When Li5Cu9Al2Si4 in Pmm2 is calculated with r²SCAN, the calculated VBM–CBM gap is 0.0 eV.
When NaTlTeCl6 in P312 is calculated with HSE, the calculated VBM–CBM gap is 3.0 eV.
We ran GW (G0W0@r2SCAN) on BeHCl in Cmc21 (start: r²SCAN) and found that its calculated VBM–CBM gap is 8.7 eV.
We ran HSE on K2LuInBr6 in Pc and found that its calculated VBM–CBM gap is 4.2 eV.
When Ba2OBr2 in Ibam is calculated with HSE, the calculated VBM–CBM gap is 4.4 eV.
When K2IrO3 in Immm is calculated with HSE, the calculated VBM–CBM gap is 0.0 eV.
We ran r2SCAN+rVV10 on CsSc(SH)4 in I-4 and found that its calculated VBM–CBM gap is 3.7 eV.
We ran HSE on SrCu2GeSe4 in Ama2 and found that its calculated VBM–CBM gap is 1.7 eV.